We ran HSE06+D3(BJ) on Sn2VS6 (#148) (remark: without LO-TO splitting) and found that its highest optical phonon frequency at Γ is 343 cm-1.